Calculated properties

r2SCAN+D4 predicts that a (11-20) slab of C6O3N6 (space group P6_3/m) has a surface energy of 0.11 J/m2.